DFT (PBEsol) run on Cu (Fm-3m), solute Sb on the (111) surface, unreconstructed, with the B step (close-packed, with a triangular microfacet), on the vicinal (332) surface with terraces 11.7 Å wide, one Sb per 7.6 Å of step, with Sb as an adatom on the terrace, in an hcp hollow (remark: converged only to about 0.04 eV) finished: change in work function (Φ − Φ_clean) = -0.03 eV
r2SCAN on HSE06 geometries run on rutile TiO2 (P42/mnm), Ga on Ti's site next to a vacancy of O, charge 0, spin 1/2, about C1 symmetry, nucleus: Ti with 6 O at 2.00 to 2.02 Å, with the most spin (remark: hardly checked against measurements for such a metal; the defect's images may have set the spin's place; much of the isotropic part may be the PAW potential's error; the orbital term is left out, and may be large; in a test radical the isotropic part was over 25% off the all-electron value) finished: isotropic HFCC of titanium-47 = 8.38 MHz
ωB97M-V/SMD//B3LYP-D4 run on first transition state in the aqueous cleavage of the Si-N bond of Si(NHSiH3)2(NH2)-NHSiH3 (a cluster model of silicon nitride) by F⁻ with NH4⁺, 3 further explicit waters, etchant at 1 mol/L, its parts already together, associative path; at this point: Si-F forms finished: Si(central)–N(leaving) Wiberg index = 0.81, partial charge on the central Si from IAO population analysis = 1.74 e, IAO partial charge of the leaving nitrogen atom = -1.17 e, Si-F WBO (bond being formed) = 0.19
DD-PBE0 on HSE06 geometries run on hafnium orthosilicate (I41/amd), phosphorus–fluorine complex (P_Si–F_O), charge +1, spin 1/2, about Cs symmetry, nucleus: O with 1 Si at 1.64 Å and 2 Hf at 2.13 to 2.28 Å, 2.78 Å from the atom with the most spin, mean of 2 alike (remark: this charge is never the stable one) finished: isotropic ¹⁷O hyperfine constant A_iso = -22.3 MHz, anisotropic ¹⁷O hyperfine coupling constant b (A∥ = a + 2b) = -8.19 MHz, ¹⁷O quadrupolar coupling constant CQ = -2.73 MHz, local spin population from Voronoi analysis = 0.053 electrons
rev-vdW-DF2 run on reaction AlH3(N(CH3)3)* → AlH2(N(CH3)3)* + H* on Al/Ni-terminated NiAl(110) precovered with 3.7 (Cp) per nm², 1.64 nm² of surface per periodic cell (remark: the layer rearranges into a higher form than its reference, and a lower one may exist) finished: TS Al···H distance (bond cleavage) = 2.55 Å, absolute value of the transition-state imaginary frequency, frozen slab = 309 cm^-1, net charge on the adsorbate at the saddle point (Bader partitioning) = 0.36 e, zero-point energy contribution to the forward activation barrier = -0.05 eV
hybrid DFT (HSE06) run on cadmium(II) telluride, hydrogen–vacancy complex (H_i–V_Te), minimum-energy configuration at every charge state (remark: not checked against measurements) finished: ΔE_form at ε_vol = -1.5% (hydrostatic), q = +1, EF at VBM = -3 meV, ΔE_form at ε_vol = +1.5% (hydrostatic), q = +1, EF at VBM = -6 meV, formation energy relative to the unstrained crystal at -2% biaxial strain in the (001) plane, most stable orientation, defect charge +1, Fermi energy at the valence band edge = -41 meV, formation energy relative to the unstrained crystal at +2% biaxial strain in the (001) plane, most stable orientation, defect charge +1, Fermi energy at the valence band edge = 38 meV, ΔE_form (-1% strain, uniaxial stress ∥ [110], q = +1, EF at VBM, most stable orientation) = -15 meV, ΔE_form (+1% strain, uniaxial stress ∥ [110], q = +1, EF at VBM, most stable orientation) = 6 meV
DFT (r2SCAN) run on interstitial oxygen in amorphous gallium zinc oxide (Ga:Zn = 2:1) (remark: a learned potential made the glass; not checked against measurements; it may sooner change its charge at most sites; a lower hop is often missed) finished: standard deviation over sites of the lowest single-hop barrier (charge 0, the O-O bond passes to another pair of O) = 0.24 eV
HSE06-D3(BJ)//r2SCAN+rVV10 run on amorphous Al2O3 with 7.2 F per nm², etch step *AlF + *O + HF(g) + HF(g) → *AlF-F + *O-H + HF(g) (HF splitting its H-F bond over AlF and O, with a second HF as the proton's relay), at a site with one Al that starts bonded to F at 1.78, O at 1.80, O at 1.88, O at 1.88 and O at 1.88 Å, 1.11 nm² cell (remark: one patch of a glass that a learned potential made; one site of one small amorphous model; the surface is metastable, as it has a lower form) finished: calculated initial thin-slab band gap including surface states = 5.53 eV, highest occupied orbital energy of the initial slab on the absolute vacuum scale = -9.30 eV, lowest unoccupied orbital energy of the initial slab on the absolute vacuum scale = -3.77 eV, calculated transition-state bandgap of the thin slab with surface states = 5.71 eV, calculated thin-slab E_gap incl. surface states after reaction and desorption of any volatile product = 5.74 eV, slab HOMO energy vs. vacuum after reaction, with any gas-phase product removed = -9.91 eV
DFT (r2SCAN) run on substitutional P_Si at the coincidence-site interface of C54-structure TiSi2(001) with TiN(111) terminated by N, 1 solute per 1.38 nm², 7:19 surface-cell coincidence, twist 4.2°, TiN strain -3.1% and -3.6%, axes set so that a < b < c (remark: this method missed its lab check; an idealized interface, with no sites tried inside the TiN; may depend strongly on the coverage; the host has moments that may be an artifact; the conductor would break within itself first; the fracture surfaces are metastable) finished: Rice-Wang strengthening energy per solute atom (positive = strengthening, negative = embrittling), solute remaining on the TiSi2 surface = -0.97 eV, solute effect on work of separation, ΔW_sep per unit area, solute on the TiSi2 cleavage surface = -0.11 J m-2
RPBE on r2SCAN+rVV10 geometries run on wurtzite-type Al0.75Y0.25N(0001) capacitor with Hf-terminated HfN(111) electrodes at zero bias, tFE = 8 cation layers, ordered alloy (minority-cation zigzag chains), B1-HfN strained to match the FE, single domain, abrupt electrode/FE interfaces (remark: the same calculation in HSE06 missed its lab check) finished: electron Schottky barrier height with polarization pointing away from the interface = 0.42 eV, electron barrier height for polarization directed toward the interface = 0.91 eV, EF − EV at the interface that the polarisation points away from = 2.44 eV, hole Schottky barrier height with polarization pointing toward the interface = 1.95 eV
HSE06//r2SCAN+rVV10 run on Mn₁ on 1.5% biaxially strained (tensile) monolayer WS2 (remark: the same calculation in r2SCAN+rVV10 missed its lab check on barriers; functionals disagree on its spin) finished: hopping barrier along the easiest diffusion direction = 0.096 eV
ωB97M-V/SMD//B3LYP-D4 with 12 explicit outer waters and a learned potential's vibrations run on aqueous conversion of [As(H2SiO4)(OH)2]⁻ (trigonal pyramidal, singlet, ligand bound by 1 O, protonated at O ×2) to [AsO(H3SiO4)(OH)]⁻ (trigonal pyramidal, singlet, ligand bound by 1 O, protonated at O ×3), balanced by liquid water; ligand, in any protonation state: silicate (remark: not checked against measurements; unsure by about 10 kJ/mol) finished: standard free energy change ΔG° at 25 °C = 13.0 kJ mol⁻¹
rev-vdW-DF2 run on N in a subsurface interstice of ferromagnetic Ni(111), 2 N adatoms per cell (4.2 nm⁻²), the most weakly bound one moved to its preferred site between 2.15 and 4.3 Å deep while the rest remain adsorbed finished: N vib. freq. (fixed host, min. of 3 modes) = 567 cm^-1, N vibrational frequency (second highest of three modes, frozen lattice) = 570 cm^-1, highest of three vibrational eigenfrequencies with only the N atom free to move = 586 cm^-1
hybrid DFT (HSE06) run on beta-Ga2O3 (C2/m), Al on Ga's site next to Ca on Ga's site, charge 0, spin 1/2, on the Ga site with 6 O at a mean 2.00 Å and the Ga site with 6 O at a mean 2.00 Å, about C1 symmetry, nucleus: O with 1 Ga at 1.92 Å, 1 Al at 1.96 Å and 1 Ca at 2.32 Å, with the most spin finished: oxygen-17 hyperfine interaction tensor eigenvalue closest to zero = 71.8 MHz, principal component of A(¹⁷O) with the second-largest magnitude = 74.3 MHz, ¹⁷O principal hyperfine coupling constant (largest in magnitude) = -301 MHz, core-polarisation term of the isotropic ¹⁷O HFCC = 105 MHz
ωB97M-V/SMD//B3LYP-D4 with no outer waters and a literature proton hydration energy run on [Ru(C2H8N2)(H2O)4]²⁺(aq) ⇌ [Ru(C2H8N2)(OH)(H2O)3]⁺(aq) + H⁺(aq), ligand, in any protonation state: ethylenediamine (remark: this method missed its lab check; the method's mean absolute error on like measurements is 4.1 log units) finished: acid dissociation exponent at 25 °C = 10.2, standard molar Gibbs energy of reaction at 25 °C = 58.0 kJ mol⁻¹
PBEsol on rescaled r2SCAN geometries run on one oxygen atom introduced into the amorphous Ti47N33O20 structure, mean over cells, equilibrium with ideal triplet O2 gas at half occupancy of the most stable site (remark: not checked against measurements; the glass itself settled at a site, which makes this unsure; a cell of the glass isn't fully settled; a most stable site has a host atom moved to another place, and a lower one may have been missed; a learned potential made the glass) finished: gas pressure at 25 °C as log₁₀(p/bar) = -150.2, gas pressure at 100 °C as log₁₀(p/bar) = -118.1, gas pressure at 400 °C as log₁₀(p/bar) = -61.3
r2SCAN+rVV10 run on bare hexagonal La2O3(0001), surface O atom (bonded to La, and to C of the adsorbate; 1.8 Å above the adsorbate-free surface's top heavy atom) beside intact adsorbed Mo(CO)6, coverage 0.83 per nm² (remark: a bond of the surface opens) finished: bonded O–La distance = 2.53 Å, distance from surface O to the bonded C atom of the adsorbate = 1.25 Å
DFT (r2SCAN) run on amorphous In-Ga-Zn-O (In:Ga:Zn = 5:1:6), In atom (neighbours O at 2.18, 2.19, 2.20, 2.25 and 2.28 Å; H at 2.06 Å; nearest metal Zn at 2.90 Å; 2.06 Å from the defect) at an O vacancy holding one H (charge 0; as H on metal; the missing O was bonded to 2 In and 2 Zn; nearest metals Zn at 1.9 Å, In at 2.0 Å, In at 2.0 Å, Zn at 2.3 Å and Zn at 3.1 Å) (remark: a learned potential made the glass; it may ionize in a larger cell; this form is never the stable one in HSE06) finished: s-orbital spin population in the atom's PAW sphere = 0.006 electrons, on-site p spin magnetisation within the PAW radius = 0.008 electrons, local d spin magnetization in the PAW sphere = 0.003 electrons
rev-vdW-DF2//r2SCAN+rVV10 run on AlEt3 adsorbed on bare β-Si3N4(0001), coverage 0.67 × 10¹⁴ cm⁻², molecular state (remark: not checked against measurements; counts from the monomer, though the vapour can be largely dimers; the surface is metastable, as it has a lower form; at best metastable, as a reacted form is lower in r2SCAN+rVV10) finished: adsorption energy E_ads (negative = exothermic) = -3.87 eV
RPBE run on diffusion of the interstitial N in bulk C54 TiSi2 (remark: the same calculation in r2SCAN missed its lab check) finished: migration energy barrier = 0.82 eV
hybrid DFT (HSE06) run on monoclinic hafnium dioxide (P21/c), tungsten–strontium complex (W_Hf–Sr_Hf), q = +1, S = 1/2, approximately C1 symmetry (remark: this charge is never the stable one) finished: total net spin on hafnium atoms = -0.03 electrons, total net spin on oxygen atoms = 1.01 electrons, total net spin on strontium atoms = 0.02 electrons, total net spin on tungsten atoms = 0.00 electrons
PW6B95-D3(BJ)//ωB97X-D3(BJ) run on the gas-phase abstraction Sc(acac)3 + OH → Sc(CH3C(O)CHC(CH2)O)(acac)2 + H2O, acac: acetylacetonate (remark: the same calculation in ωB97M-V missed its lab check on activation energies) finished: ΔH‡(298 K) relative to separated reactants on the doublet surface = -22.9 kJ mol⁻¹
r2SCAN+rVV10 with HSE06 band edges run on 3R-molybdenum(IV) sulfide, bismuth-on-molybdenum substitution (remark: this method missed its lab check) finished: highest stable charge state = 0.00 e
r2SCAN with half a core hole run on a-InGaZnO4 obtained at a quenching rate of 3 K ps⁻¹, O atom (neighbours Ga at 1.93 Å (which has 4 O), In at 2.11 Å (5 O), In at 2.20 Å (5 O)), melt-quench model no. 6, without defects, 1 eV smearing, energy calibration from the experimental ZnO peak position (remark: such values missed their lab check; a learned potential made the glass) finished: oxygen K-edge XAS onset (0.25 Mb cross-section threshold) = 531.10 eV, spectral centroid Ec of the oxygen K-edge absorption in the range 528 to 548 eV = 538.68 eV, photon energy of the 1st of 5 absorption maxima at the oxygen K edge = 532.6 eV, hν at the 2nd of 5 O K-edge absorption maxima = 535.0 eV, hν at O K-edge XAS peak 3 of 5 = 537.7 eV, photon energy of the 4th of 5 absorption maxima at the oxygen K edge = 539.6 eV